DFT results

PET-OMAD-S (machine-learned potential) predicts that YScGaN3 (yttrium scandium gallium nitride) (space group P3m1, no. 156) has a Voigt–Reuss–Hill shear modulus of 72.50 GPa, a VRH-averaged elastic modulus E of 192.6 GPa, an elastic modulus C11 of 333.8 GPa, an elastic modulus C12 of 138.7 GPa, an elastic modulus C13 of 92.58 GPa and an elastic modulus C33 of 365.9 GPa.